DFT results

According to r2SCAN, tetragonal Al$_2$AuTi (space group No. 123) has a ρ$_{calc}$ of 7.89 g/cm^3, a formation energy ΔE$_{cp}$ relative to the most competing phases of -22 meV atom⁻¹, an energy of cohesion of 4.36 eV/atom and a density of states at the Fermi energy of 0.44 per eV per atom.
At the r2SCAN level, Na2CuP (space group Cmcm) shows a ρ$_{calc}$ of 3.01 g/cm^3, a formation energy ΔE$_{cp}$ relative to the most competing phases of -37 meV atom⁻¹ and an energy of cohesion of 2.83 eV/atom.
At the r2SCAN level, monoclinic Ga$_{16}$MgO$_{40}$Sn$_8$ (space group No. 6) (spin-unpolarized) shows a ρ$_{calc}$ of 5.93 g/cm^3 and an energy of cohesion of 4.78 eV/atom.
According to r2SCAN, orthorhombic As$_2$CdSr$_2$ (space group No. 36) has a ρ$_{calc}$ of 5.01 g/cm^3, a formation energy ΔE$_{cp}$ relative to the most competing phases of -77 meV atom⁻¹ and an energy of cohesion of 3.23 eV/atom.